Computed values

OH-terminated α-cristobalite SiO2(101) with 4.9 single Si-OH groups per nm², band of the Si-O stretch of OH bonded to Si and Zr (one mode per cell) at the reacting site before the step Zr-O-H* + Hf(NMe2)4 → Zr-O-Hf(NMe2)3* + HNMe2 (earlier: ZrCl4 binds at O-H and loses Cl as HCl, then H2O replaces the grafted group's Cl with OH, releasing HCl (three times)), cell area 1.6 nm²
functional: r²SCAN+rVV10
mean bond length ⟨r⟩ of the stretching bonds: 1.665 angstrom
interatomic force constant along the bond axis, from the Cartesian Hessian: 20.4 eV/Å²

NH2/NH-terminated β-Si3N4(0001) (6.0 NH2 nm⁻², 6.0 NH nm⁻²), band of the symmetric Si-C stretch of CH3 bonded to Si (mixed with the symmetric Si-N stretch of NH bonded to two Si; 2 modes per cell) at the reacting site after the step N-H* + SiMe3(NMe2) → N-SiMe2(NMe2)* + CH4, cell area 1.5 nm²
functional: rev-vdW-DF2
remark: the product may have lower forms
mean bond length ⟨r⟩ of the stretching bonds: 1.883 angstrom

Mo(110) with no preadsorbed species, band of the symmetric Si-C stretch of CH3 bonded to Mo and Si (one mode per cell) at the reacting site before the step Cl* + SiMe3* → SiMe3Cl (earlier: SiMe3Cl dissociates at its bond to Cl), cell area 1.1 nm²
functional: rev-vdW-DF2
mean bond length ⟨r⟩ of the stretching bonds: 1.928 angstrom

H-passivated Si(100)-2×1 surface made up of H–Si–Si–H dimers, band of the Si-H stretch of SiH bonded to three Si (the highest in wavenumber of 3 such; one mode per cell) at the reacting site after the step Si-H* + Ir(acac)3 → Si-Ir(acac)2* + Hacac, cell area 1.2 nm²
functional: PBEsol
remark: the product may have lower forms
mean bond length ⟨r⟩ of the stretching bonds: 1.499 angstrom

hydroxylated (-111) surface of monoclinic HfO2 with 2.3 terminal OH/nm² and 2.3 bridging OH/nm², band of the symmetric C-H stretch of CH2 bonded to two C (one mode per cell) at the reacting site after the step O-H* + Ru(EtCp)(dmpd) → O-Ru(EtCp)* + Hdmpd (dmpd = 2,4-dimethylpentadienyl), cell area 1.3 nm²
functional: PBEsol
remark: the product may have lower forms
mean bond length ⟨r⟩ of the stretching bonds: 1.108 angstrom

Ru(0001) with no preadsorbed species, band of the antisymmetric C-H stretch of CH3 bonded to Al (2 modes per cell) at the reacting site before the step AlMe2* → AlMe* + Me* (earlier: AlMe3 monomer dissociates at its bond to Me), cell area 1.0 nm²
functional: PBEsol
remark: one Me had left the Al atom beforehand, which the equation doesn't show; other bonds also changed, which the equation doesn't show
mean bond length ⟨r⟩ of the stretching bonds: 1.103 angstrom